crystal; system; functional; remark; result
a-InGaZnO4 at a low density of 4.75 g/cm³; "O atom (neighbours Ga at 1.88 Å (which has 4 O), Ga at 1.95 Å (4 O), Ga at 2.02 Å (4 O); 1.68 Å from the defect) at an O vacancy (charge +2; the missing O was bonded to 1 In and 2 Ga; nearest metals Ga at 1.9 Å, Ga at 2.0 Å, In at 2.4 Å, Ga at 3.3 Å and Ga at 3.5 Å)"; DFT-r2SCAN; "such values missed their lab check; a learned potential made the glass"; "¹⁷O quadrupole coupling C_Q (eQV_zz/h) 5.83 MHz; EFG asymmetry parameter η 0.30"
amorphous In-Ga-Zn oxide (In:Ga:Zn = 3:1:2); "O atom (bonded to 1 In, 1 Ga and 2 Zn; 3.91 Å from the defect) at an O vacancy (charge +2; the missing O was bonded to 2 In and 1 Zn; nearest metals Zn at 2.0 Å, In at 2.3 Å, In at 2.6 Å, Ga at 3.2 Å and Zn at 3.3 Å)"; DFT-r2SCAN; "such values missed their lab check; a learned potential made the glass"; "¹⁷O quadrupole coupling C_Q (eQV_zz/h) 2.61 MHz; EFG asymmetry parameter η 0.61"
amorphous Ga2O3; O atom (bonded to 3 Ga at 1.80 to 1.92 Å) (the lower in coupling of 2 such), defect-free, quenched sample 2; r2SCAN with semicore states; "such values missed their lab check; a learned potential made the glass"; ¹⁷O quadrupole coupling C_Q (eQV_zz/h) 4.32 MHz
non-crystalline In-Zn oxide of metal composition In:Zn = 1:1; O atom (bonded to 2 In and 2 Zn at 1.92 to 2.36 Å), defect-free, quenched sample 1; LAK on r2SCAN geometries; "such values missed their lab check; a learned potential made the glass"; ¹⁷O quadrupole coupling C_Q (eQV_zz/h) 2.59 MHz
amorphous oxide with a metal composition of In:Ga:Zn = 2:1:1; "O atom (bonded to 3 In; 3.69 Å from the defect) at interstitial H (charge -1; as H on metal; nearest metals Ga at 1.9 Å, In at 2.0 Å, Zn at 2.5 Å, In at 3.0 Å and In at 3.1 Å)"; HSE06 on r2SCAN geometries; "such values missed their lab check; a learned potential made the glass; usually not the lowest form at this charge"; ¹⁷O quadrupole coupling C_Q (eQV_zz/h) 4.89 MHz
non-crystalline In-Zn oxide of metal composition In:Zn = 1:3; "O atom (bonded to 2 In and 2 Zn; 3.24 Å from the defect) at an O vacancy (charge 0; the missing O was bonded to 2 In and 2 Zn; nearest metals In at 1.4 Å, Zn at 2.1 Å, In at 2.7 Å, Zn at 3.2 Å and Zn at 3.3 Å)"; DFT-r2SCAN; "such values missed their lab check; a learned potential made the glass; includes a lasting rearrangement of the glass"; "¹⁷O quadrupole coupling C_Q (eQV_zz/h) -2.81 MHz; EFG asymmetry parameter η 0.56"
non-crystalline In-Zn oxide of metal composition In:Zn = 1:5; "O atom (bonded to 4 Zn; 2.79 Å from the defect) at an O vacancy (charge 0; the missing O was bonded to 1 In and 3 Zn; nearest metals Zn at 1.6 Å, Zn at 1.7 Å, In at 2.2 Å, Zn at 2.6 Å and Zn at 3.1 Å)"; LAK on r2SCAN geometries; "such values missed their lab check; a learned potential made the glass"; ¹⁷O quadrupole coupling C_Q (eQV_zz/h) 1.46 MHz
amorphous In-Ga-Zn oxide (In:Ga:Zn = 2:3:1); O atom (bonded to 2 Ga and 2 Zn at 1.90 to 2.15 Å), defect-free, quenched sample 2; LAK on r2SCAN geometries; "such values missed their lab check; a learned potential made the glass"; ¹⁷O quadrupole coupling C_Q (eQV_zz/h) -2.28 MHz
amorphous oxide with a metal composition of In:Ga:Zn = 5:1:6; "O atom (bonded to 1 In and 3 Zn; 3.33 Å from the defect) at interstitial H (charge -1; as H on metal; nearest metals In at 1.9 Å, Zn at 1.9 Å, Zn at 3.0 Å, In at 3.1 Å and In at 3.3 Å)"; LAK on r2SCAN geometries; "such values missed their lab check; a learned potential made the glass; usually not the lowest form at this charge"; ¹⁷O quadrupole coupling C_Q (eQV_zz/h) 3.46 MHz
amorphous oxide with a metal composition of In:Ga:Zn = 2:2:1; "O atom (bonded to 2 In and 1 Ga; 3.31 Å from the defect) at interstitial H (charge -1; as H on metal; nearest metals Zn at 1.6 Å, In at 2.3 Å, In at 2.6 Å, Ga at 3.4 Å and In at 3.6 Å)"; LAK on r2SCAN geometries; "such values missed their lab check; a learned potential made the glass; usually not the lowest form at this charge"; ¹⁷O quadrupole coupling C_Q (eQV_zz/h) 4.22 MHz
non-crystalline In-Zn oxide of metal composition In:Zn = 2:1; "O atom (bonded to 3 In; 2.48 Å from the defect) at an O vacancy holding two H (charge +2; as one H on metal and a hydroxyl; the missing O was bonded to 2 In and 2 Zn; nearest metals In at 2.0 Å, Zn at 2.1 Å, In at 2.7 Å, Zn at 3.3 Å and Zn at 3.4 Å)"; HSE06 on r2SCAN geometries; "such values missed their lab check; a learned potential made the glass"; ¹⁷O quadrupole coupling C_Q (eQV_zz/h) 4.77 MHz
amorphous oxide with a metal composition of In:Ga:Zn = 10:1:1; "O atom (bonded to 4 In; 3.11 Å from the defect) at an O vacancy holding one H (charge +1; as H on metal; the missing O was bonded to 4 In; nearest metals In at 2.1 Å, In at 2.2 Å, In at 2.3 Å, In at 2.6 Å and In at 3.5 Å)"; HSE06 on r2SCAN geometries; "such values missed their lab check; a learned potential made the glass"; ¹⁷O quadrupole coupling C_Q (eQV_zz/h) -2.57 MHz